First-principles data

According to PET-MAD-S 1.6 (machine-learned potential), ordered AgGaSe$_{0.5}$S$_{1.5}$ (C2, No. 5) has an energy of mixing from AgGaS2 and AgGaSe2 in the I-42d structure of 3.078 meV/atom.
At the PET-MAD-S 1.6 (machine-learned potential) level, ordered AgGaSe$_{1.5}$S$_{0.5}$ (C2, No. 5) shows an energy of mixing from AgGaS2 and AgGaSe2 in the I-42d structure of 2.284 meV/atom.